Simulation summary

formula	space group	system	method	remark	lowest resonant phonon-scattering frequency, sharp or broad, from the scattering phase shifts [THz]
indium gallium zinc oxide	R3m, #160	Cr dopant on an In site, neutral defect with 3 unpaired electrons, host modeled as ordered	PBEsol (partly with r2SCAN force constants) + T-matrix	not checked against measurements; leaves out scattering by the defect's spin or reorientation; the real, disordered material conducts heat much less well	3.9
diamond cubic Si	Fd-3m	Ir on Si's site, charge -1	r2SCAN + T-matrix	not checked against measurements; rough, as its electronic state depends on the k-points	1.5
zinc-blende silicon carbide	-	Er dopant on a Si site, defect charge of -1	PBEsol (partly with r2SCAN force constants) + T-matrix	not checked against measurements; the defect's scattering is probably a little low; a charged defect's resonance can depend on the cell's size; from a small supercell, whose images affect the defect strongly	3.2
cubic diamond (carbon)	-	substitutional vanadium, q = +1, V displaced from the lattice site after relaxation	r2SCAN + T-matrix	not checked against measurements	9.0
corundum-type gallium oxide	-	N dopant on an O site, defect charge of -1	HSE06 (partly with r2SCAN force constants) + T-matrix	not checked against measurements; the defect's scattering is probably a little low; a charged defect's resonance can depend on the cell's size	4.1
zinc-blende indium arsenide	-	B dopant on an As site, defect charge of -2	r2SCAN + T-matrix	not checked against measurements; the defect's scattering is probably a little low; a charged defect's resonance can depend on the cell's size; the host's gap nearly or wholly closes in this functional	2.4
c-boron nitride	-	interstitial Ni atom, +2 charge state with 2 unpaired e⁻	HSE06 (partly with r2SCAN force constants) + T-matrix	not checked against measurements; the defect's scattering is probably a little low; a charged defect's resonance can depend on the cell's size; leaves out scattering by the defect's spin or reorientation	7.1
2H-aluminum nitride	-	interstitial Cl atom, defect charge of +1	PBEsol (partly with r2SCAN force constants) + T-matrix	not checked against measurements; the defect's scattering is probably a little low; a charged defect's resonance can depend on the cell's size	3.9